Relaxed structures from a DFT study of Nb at the coincidence interface of Rh(111) with β-Si3N4(0001)

They can include metastable forms and reference structures, such as a clean host or a free molecule. Learned potentials proposed many of the starting structures, and made any amorphous part.

A slab (N96NbRh124Si72), relaxed in r2SCAN with the first 67 atoms held:
293
Lattice="13.4368 0 0 -6.7184 11.6366 0 0 0 34" pbc="T T F"
N 11.208 1.063 15.329
N 2.041 1.396 15.323
N 6.912 1.42 15.329
N 4.489 4.951 15.323
N 0.187 5.293 15.323
N 8.804 5.268 15.328
N -2.246 8.872 15.328
N 6.876 9.137 15.328
N 2.033 9.157 15.329
Si 5.164 1.599 15.392
Si -1.199 2.487 15.392
Si 9.484 3.669 15.429
Si -1.53 5.523 15.445
Si 5.546 6.323 15.445
Si 2.751 7.554 15.392
Si 5.152 9.348 15.429
Si -1.201 10.26 15.429
Si -4.018 11.432 15.445
N -2.229 3.907 15.501
N 4.496 7.736 15.501
N -2.269 11.634 15.501
N 2.239 3.88 16.629
N 8.957 0.001 16.717
Si 1.521 2.249 16.732
N -0.155 2.424 16.71
N 4.697 2.535 16.71
Si 4.01 4.074 16.732
Si 1.185 5.317 16.732
N 2.175 6.682 16.71
N -4.48 7.759 16.713
Si 10.708 0.245 16.761
Si 7.87 1.396 16.761
N 9.006 2.753 16.848
Si 8.342 6.039 16.802
N 6.59 6.101 16.846
N -1.86 6.539 16.846
Si -2.683 8.087 16.802
Si 7.775 9.151 16.802
Si 1.574 9.999 16.761
N 4.597 10.22 16.848
N -0.169 10.304 16.848
N -4.733 10.638 16.846
Rh 6.217 4.757 18.527
Rh -0.51 6.887 18.527
Rh -5.709 11.633 18.527
Rh 10.272 2.327 18.563
Rh 8.904 4.658 18.646
Rh -1.767 9.263 18.646
Rh 3.595 9.336 18.563
Rh 6.298 9.356 18.646
Rh -0.433 11.614 18.563
Rh -0.466 2.344 18.696
Rh 4.921 2.306 18.696
Rh 2.261 6.99 18.696
Rh 3.647 0.03 18.823
Rh 8.957 0.001 18.842
Rh 11.728 0.05 18.779
Rh 7.529 2.376 18.779
Rh -1.799 4.586 18.823
Rh -3.114 6.835 18.813
Rh 4.869 7.025 18.823
Rh 7.474 7.038 18.813
Rh 0.896 9.214 18.779
Rh -4.362 9.404 18.813
Rh 2.267 2.317 18.878
Rh 0.871 4.637 18.878
Rh 3.578 4.686 18.878
N 4.478 -0.001 6.502
N 11.195 3.881 6.502
N 4.48 7.76 6.502
N 11.188 1.04 6.701
N 2.023 1.425 6.703
N 6.942 1.414 6.701
N 4.473 4.921 6.703
N 0.221 5.294 6.703
N 8.741 5.308 6.708
N -2.248 8.797 6.708
N 2.022 9.186 6.701
N 6.943 9.172 6.708
Si 5.36 1.446 6.943
Si 12.007 2.394 6.944
Si 2.786 7.801 6.943
Si 2.787 0.04 6.952
Si 9.504 3.922 6.951
Si -1.36 5.326 6.952
Si 5.29 6.274 6.952
Si 5.361 9.204 6.95
Si -1.43 10.151 6.951
N 8.957 0.001 8.094
Si 10.698 0.184 8.064
Si 7.928 1.417 8.064
Si 1.528 2.28 8.065
N 2.239 3.88 8.095
Si 3.98 4.064 8.064
Si 1.208 5.296 8.065
Si 8.245 6.16 8.071
N -4.48 7.759 8.102
Si -2.739 7.942 8.071
Si 7.928 9.174 8.071
Si 1.527 10.039 8.064
N 4.666 2.42 8.159
N -0.239 2.508 8.159
N 9.007 2.833 8.166
N -2.054 6.299 8.169
N 6.48 6.388 8.169
N 2.289 6.712 8.159
N 4.666 10.179 8.166
N -0.239 10.265 8.167
N -4.429 10.59 8.17
N 4.478 0.001 9.572
N 11.225 0.995 9.583
N 1.966 1.418 9.585
N 6.963 1.469 9.583
Si 5.214 1.614 9.627
Si -1.211 2.436 9.627
Si 9.432 3.711 9.637
N -2.241 3.88 9.572
N 4.508 4.875 9.584
N 0.243 5.348 9.584
N 8.684 5.298 9.59
Si -1.506 5.494 9.64
Si 5.509 6.316 9.639
Si 2.713 7.59 9.627
N 4.479 7.759 9.572
N -2.211 8.753 9.59
N 1.965 9.177 9.583
N 6.963 9.226 9.59
Si 5.214 9.372 9.637
Si -1.211 10.194 9.637
Si -4.005 11.467 9.64
N 8.957 0.001 11.034
Si 10.702 0.186 11.025
Si 7.925 1.42 11.025
Si 1.527 2.274 11.026
N 2.239 3.88 11.037
Si 3.985 4.067 11.025
Si 1.204 5.299 11.025
Si 8.246 6.154 11.033
N -4.48 7.759 11.044
Si -2.734 7.946 11.033
Si 7.923 9.177 11.033
Si 1.526 10.034 11.025
N -0.227 2.454 11.051
N 4.707 2.458 11.051
N 8.956 2.85 11.064
N -2.012 6.339 11.068
N 6.493 6.332 11.067
N 2.236 6.729 11.051
N -0.227 10.212 11.064
N 4.707 10.215 11.064
N -4.483 10.606 11.068
N 4.475 -0.001 12.517
N 11.214 1.024 12.472
N 1.995 1.408 12.473
N 6.943 1.444 12.472
Si 5.189 1.607 12.495
Si -1.205 2.461 12.495
Si 9.451 3.693 12.513
N -2.24 3.884 12.518
N 4.501 4.905 12.473
N 0.22 5.327 12.473
N 8.72 5.291 12.48
Si -1.53 5.494 12.521
Si 5.521 6.337 12.521
Si 2.732 7.572 12.495
N 4.481 7.757 12.517
N -2.223 8.787 12.48
N 1.997 9.172 12.472
N 6.939 9.198 12.48
Si 5.189 9.364 12.513
Si -1.205 10.22 12.513
Si -3.993 11.445 12.521
N 8.957 0.001 13.94
Si 10.706 0.185 13.911
Si 7.924 1.424 13.911
Si 1.523 2.269 13.908
N -0.227 2.453 13.925
N 4.707 2.458 13.924
N 2.239 3.88 13.927
Si 3.992 4.066 13.908
Si 1.202 5.305 13.908
Si 8.258 6.146 13.924
N 2.236 6.729 13.924
N -4.48 7.759 13.948
Si -2.733 7.96 13.924
Si 7.91 9.171 13.924
Si 1.524 10.032 13.911
N 8.962 2.843 13.956
N 6.509 6.32 13.964
N -2.009 6.358 13.964
N -0.225 10.221 13.956
N 4.698 10.213 13.956
N -4.502 10.599 13.964
Rh 0.895 1.528 20.929
Rh 6.283 1.528 20.852
Rh 11.62 1.545 20.85
Rh 4.968 3.891 20.899
Rh 0.878 6.217 20.924
Rh 8.922 6.187 20.916
Rh -3.105 8.51 20.912
Rh 2.249 8.557 20.85
Rh 4.916 8.556 20.948
Rh 7.616 8.57 20.912
Rh -4.467 10.862 20.945
Rh 3.627 1.546 20.984
Rh 8.953 1.557 20.957
Rh -0.493 3.842 20.963
Rh 2.241 3.874 21.035
Rh 7.602 3.892 20.966
Rh 10.283 3.853 20.954
Rh -1.785 6.186 20.965
Rh 3.564 6.247 20.982
Rh 6.25 6.208 20.967
Rh -0.454 8.51 20.964
Rh -1.767 10.859 20.954
Rh 0.889 10.85 20.958
Rh 3.592 10.858 20.961
Rh 6.292 10.866 20.968
Rh -0.437 0.776 23.137
Rh 2.243 0.775 23.149
Rh 4.938 0.778 23.145
Rh 7.615 0.777 23.13
Rh 10.304 0.77 23.129
Rh 6.265 3.107 23.138
Rh 8.946 3.108 23.139
Rh 11.638 3.085 23.148
Rh 10.292 5.416 23.131
Rh -1.793 7.735 23.148
Rh 0.889 7.746 23.135
Rh -4.48 7.758 23.093
Rh 3.574 7.766 23.142
Rh 6.27 7.77 23.127
Rh -3.121 10.077 23.136
Rh -0.452 10.07 23.146
Rh 2.234 10.079 23.13
Rh 4.94 10.089 23.147
Rh 0.889 3.099 23.168
Rh 3.581 3.093 23.172
Rh -0.449 5.42 23.153
Rh 2.244 5.428 23.171
Rh 4.921 5.427 23.153
Rh 7.593 5.435 23.153
Rh -5.808 10.093 23.159
Rh 0.893 0.005 25.331
Rh 11.643 0.003 25.324
Rh -0.458 2.32 25.322
Rh 4.936 2.318 25.322
Rh 7.639 2.32 25.322
Rh 10.269 2.321 25.303
Rh -1.799 4.644 25.327
Rh 0.893 4.644 25.347
Rh 3.58 4.649 25.348
Rh 6.269 4.644 25.326
Rh 8.954 4.654 25.318
Rh -3.147 6.973 25.296
Rh -0.457 6.998 25.322
Rh 2.241 6.987 25.311
Rh 4.939 7.005 25.322
Rh 7.619 6.985 25.295
Rh -4.472 9.3 25.302
Rh -1.778 9.281 25.32
Rh 0.902 9.307 25.326
Rh 3.581 9.313 25.306
Rh 6.26 9.287 25.321
Rh -3.13 11.632 25.33
Rh -0.444 11.632 25.303
Rh 2.239 11.629 25.314
Nb 2.245 2.325 25.435
Rh 0.884 1.544 27.521
Rh 3.591 1.544 27.523
Rh 6.288 1.542 27.469
Rh 8.955 1.543 27.479
Rh 11.624 1.55 27.47
Rh -0.453 3.875 27.495
Rh 2.237 3.882 27.533
Rh 4.924 3.876 27.49
Rh 7.611 3.88 27.476
Rh 10.3 3.879 27.474
Rh -1.791 6.206 27.459
Rh 0.89 6.223 27.472
Rh 3.591 6.227 27.477
Rh 6.271 6.203 27.459
Rh 8.956 6.21 27.461
Rh -3.139 8.532 27.46
Rh -0.447 8.531 27.485
Rh 2.242 8.531 27.473
Rh 4.925 8.535 27.482
Rh 7.617 8.532 27.46
Rh -1.779 10.846 27.472
Rh 6.259 10.848 27.477
Rh -4.483 10.866 27.471
Rh 0.898 10.86 27.473
Rh 3.582 10.864 27.473

A slab (N96NbRh125Si72, net moment 1 μB), relaxed in r2SCAN with the first 67 atoms held:
294
Lattice="13.4368 0 0 -6.7184 11.6366 0 0 0 34" pbc="T T F"
N 11.208 1.063 15.329
N 2.041 1.396 15.323
N 6.912 1.42 15.329
N 4.489 4.951 15.323
N 0.187 5.293 15.323
N 8.804 5.268 15.328
N -2.246 8.872 15.328
N 6.876 9.137 15.328
N 2.033 9.157 15.329
Si 5.164 1.599 15.392
Si -1.199 2.487 15.392
Si 9.484 3.669 15.429
Si -1.53 5.523 15.445
Si 5.546 6.323 15.445
Si 2.751 7.554 15.392
Si 5.152 9.348 15.429
Si -1.201 10.26 15.429
Si -4.018 11.432 15.445
N -2.229 3.907 15.501
N 4.496 7.736 15.501
N -2.269 11.634 15.501
N 2.239 3.88 16.629
N 8.957 0.001 16.717
Si 1.521 2.249 16.732
N -0.155 2.424 16.71
N 4.697 2.535 16.71
Si 4.01 4.074 16.732
Si 1.185 5.317 16.732
N 2.175 6.682 16.71
N -4.48 7.759 16.713
Si 10.708 0.245 16.761
Si 7.87 1.396 16.761
N 9.006 2.753 16.848
Si 8.342 6.039 16.802
N 6.59 6.101 16.846
N -1.86 6.539 16.846
Si -2.683 8.087 16.802
Si 7.775 9.151 16.802
Si 1.574 9.999 16.761
N 4.597 10.22 16.848
N -0.169 10.304 16.848
N -4.733 10.638 16.846
Rh 6.217 4.757 18.527
Rh -0.51 6.887 18.527
Rh -5.709 11.633 18.527
Rh 10.272 2.327 18.563
Rh 8.904 4.658 18.646
Rh -1.767 9.263 18.646
Rh 3.595 9.336 18.563
Rh 6.298 9.356 18.646
Rh -0.433 11.614 18.563
Rh -0.466 2.344 18.696
Rh 4.921 2.306 18.696
Rh 2.261 6.99 18.696
Rh 3.647 0.03 18.823
Rh 8.957 0.001 18.842
Rh 11.728 0.05 18.779
Rh 7.529 2.376 18.779
Rh -1.799 4.586 18.823
Rh -3.114 6.835 18.813
Rh 4.869 7.025 18.823
Rh 7.474 7.038 18.813
Rh 0.896 9.214 18.779
Rh -4.362 9.404 18.813
Rh 2.267 2.317 18.878
Rh 0.871 4.637 18.878
Rh 3.578 4.686 18.878
N 4.499 0.008 6.486
Nb 0.253 0.359 6.458
N 11.181 3.825 6.476
N 4.492 7.769 6.517
Si -1.166 2.365 6.563
Si -4.01 11.37 6.593
N 6.936 1.46 6.705
N 4.476 4.92 6.697
N 0.189 5.264 6.718
N 8.72 5.269 6.712
N -2.252 8.822 6.698
N 2.052 9.202 6.687
N 11.515 0.814 6.792
N 6.822 9.604 6.776
N 1.941 1.298 6.868
Si -1.4 5.27 6.944
Si 2.777 7.799 6.941
Si -1.423 10.175 6.93
Si 5.352 1.423 6.958
Si 9.524 3.902 6.955
Si 5.286 6.271 6.961
Si 5.249 9.249 7.019
N 8.908 7.778 8.029
Si -2.76 7.952 8.041
N 8.953 0.018 8.065
Si 10.688 0.17 8.121
Si 7.917 1.432 8.062
N -0.203 2.406 8.141
N 2.258 3.906 8.092
Si 4.001 4.065 8.07
Si 1.192 5.301 8.06
Si 8.245 6.152 8.058
N -2.082 6.293 8.147
Si 7.921 9.232 8.094
Si 1.528 10.047 8.056
Si 1.564 2.33 8.171
N 4.641 2.413 8.158
N 9.042 2.804 8.166
N 6.476 6.432 8.163
N 2.277 6.717 8.15
N -0.23 10.259 8.153
N -4.42 10.581 8.181
N 4.543 10.132 8.266
N 11.208 0.996 9.599
N 2.019 1.432 9.619
N 6.96 1.48 9.582
Si 5.207 1.607 9.627
Si -1.201 2.417 9.579
Si 9.453 3.703 9.628
N -2.221 3.878 9.551
N 4.524 4.87 9.584
N 0.242 5.348 9.58
N 8.685 5.295 9.58
Si -1.512 5.496 9.624
Si 5.508 6.318 9.649
Si 2.697 7.589 9.63
N 4.464 7.741 9.594
N -2.219 8.744 9.571
N 1.953 9.176 9.577
N 6.935 9.225 9.594
Si -1.209 10.185 9.622
Si -3.982 11.461 9.601
N -2.221 11.629 9.569
Si 5.183 9.35 9.69
N 8.949 0 11.028
Si 10.692 0.189 11.042
Si 7.923 1.426 11.021
Si 1.527 2.271 11.047
N -0.229 2.442 11.035
N 2.238 3.882 11.037
Si 3.988 4.062 11.028
Si 1.2 5.298 11.026
Si 8.249 6.153 11.027
N 8.954 7.761 11.022
Si -2.735 7.945 11.021
Si 7.926 9.188 11.031
Si 1.518 10.032 11.023
N 4.708 2.457 11.051
N 8.962 2.851 11.058
N -2.014 6.338 11.058
N 6.496 6.333 11.068
N 2.228 6.729 11.051
N -0.232 10.2 11.057
N 4.694 10.214 11.097
N -4.483 10.615 11.056
N 4.475 -0.001 12.516
N 11.209 1.027 12.479
N 1.995 1.408 12.485
N 6.944 1.446 12.47
Si 5.189 1.606 12.495
Si -1.203 2.462 12.484
Si 9.453 3.693 12.509
N -2.24 3.885 12.51
N 4.502 4.904 12.472
N 0.218 5.326 12.471
N 8.721 5.293 12.476
Si -1.533 5.494 12.514
Si 5.522 6.336 12.523
Si 2.731 7.572 12.496
N 4.482 7.756 12.522
N -2.227 8.784 12.472
N 1.995 9.171 12.47
N 6.941 9.2 12.48
Si 5.191 9.363 12.532
Si -1.209 10.218 12.507
Si -3.994 11.444 12.514
N 8.956 0 13.938
Si 10.703 0.187 13.915
Si 7.924 1.425 13.91
Si 1.52 2.27 13.914
N -0.229 2.455 13.921
N 4.708 2.458 13.924
N 2.238 3.881 13.926
Si 3.991 4.065 13.909
Si 1.2 5.305 13.908
Si 8.26 6.146 13.922
N 2.235 6.729 13.923
N -4.479 7.759 13.942
Si -2.732 7.96 13.921
Si 7.913 9.172 13.925
Si 1.521 10.031 13.91
N 8.962 2.845 13.954
N 6.51 6.319 13.964
N -2.008 6.358 13.961
N -0.227 10.219 13.952
N 4.697 10.214 13.965
N -4.5 10.599 13.963
Rh 11.618 1.544 20.849
Rh 2.249 8.556 20.85
Rh 0.89 1.524 20.922
Rh 6.286 1.527 20.85
Rh 4.947 3.885 20.922
Rh 0.877 6.217 20.921
Rh 8.921 6.185 20.914
Rh -3.104 8.508 20.913
Rh 4.916 8.554 20.949
Rh 7.617 8.569 20.913
Rh 3.631 1.54 20.979
Rh 8.952 1.556 20.958
Rh -0.479 3.837 20.98
Rh 2.238 3.872 21.032
Rh 7.598 3.891 20.963
Rh 10.287 3.852 20.952
Rh -1.786 6.184 20.962
Rh 3.565 6.249 20.979
Rh 6.25 6.205 20.964
Rh -0.454 8.508 20.964
Rh 0.889 10.849 20.958
Rh -4.467 10.873 20.963
Rh -1.767 10.855 20.953
Rh 3.593 10.857 20.961
Rh 6.292 10.863 20.966
Rh -0.441 0.771 23.133
Rh 2.244 0.773 23.149
Rh 4.942 0.772 23.14
Rh 7.616 0.775 23.129
Rh 10.303 0.767 23.128
Rh 6.266 3.104 23.134
Rh 8.947 3.104 23.144
Rh 11.637 3.083 23.143
Rh -0.449 5.42 23.149
Rh 4.921 5.428 23.148
Rh 10.289 5.416 23.131
Rh 0.89 7.746 23.134
Rh 3.574 7.767 23.14
Rh 6.268 7.768 23.129
Rh 8.957 7.752 23.093
Rh -3.122 10.074 23.131
Rh -0.45 10.068 23.144
Rh 2.234 10.079 23.129
Rh 4.938 10.086 23.145
Rh 0.886 3.099 23.166
Rh 3.585 3.09 23.167
Rh 2.244 5.433 23.165
Rh 7.595 5.434 23.152
Rh -1.791 7.733 23.152
Rh -5.806 10.091 23.155
Rh -0.458 2.318 25.312
Rh 2.241 2.321 25.338
Rh 4.934 2.316 25.312
Rh 7.611 2.316 25.323
Rh 10.294 2.318 25.304
Rh -1.798 4.643 25.324
Rh 0.894 4.646 25.338
Rh 3.58 4.65 25.336
Rh 6.268 4.643 25.323
Rh 8.953 4.648 25.319
Rh -3.144 6.972 25.298
Rh -0.443 6.977 25.323
Rh 2.241 6.987 25.311
Rh 4.925 6.983 25.323
Rh 7.614 6.986 25.297
Rh -4.472 9.298 25.3
Rh -1.789 9.3 25.32
Rh 0.9 9.304 25.324
Rh 3.584 9.31 25.304
Rh 6.272 9.305 25.32
Rh -5.828 11.635 25.324
Rh -3.129 11.627 25.324
Rh -0.444 11.628 25.304
Rh 2.239 11.63 25.312
Rh 4.924 11.635 25.324
Rh 0.895 1.548 27.476
Rh 3.587 1.544 27.479
Rh 6.271 1.544 27.472
Rh 8.954 1.545 27.47
Rh 11.64 1.551 27.471
Rh -0.455 3.874 27.481
Rh 2.239 3.876 27.492
Rh 4.926 3.875 27.475
Rh 7.612 3.878 27.477
Rh 10.298 3.877 27.475
Rh -1.791 6.205 27.46
Rh 0.896 6.205 27.474
Rh 3.584 6.209 27.479
Rh 6.272 6.202 27.46
Rh 8.956 6.206 27.46
Rh -3.139 8.528 27.462
Rh -0.449 8.528 27.479
Rh 2.243 8.533 27.471
Rh 4.927 8.532 27.475
Rh 7.617 8.529 27.463
Rh -4.483 10.858 27.462
Rh -1.791 10.856 27.476
Rh 0.899 10.858 27.471
Rh 3.581 10.862 27.472
Rh 6.271 10.859 27.478
